{"compound": "Cu substituting for Al at the coincidence interface of RuAl(110) with Ti-terminated TiN(111)", "system": "substituting on the most open Al site, one solute atom per 1.64 nm², matched at 13:21 surface cells, rotated by 11.3°, TiN strained by 1.7% and -1.2%", "method": "r2SCAN", "remark": "not checked against measurements; an idealized interface, with no sites tried inside the TiN", "E_seg relative to a substitutional site in bulk RuAl (negative if bound) [eV]": -0.41}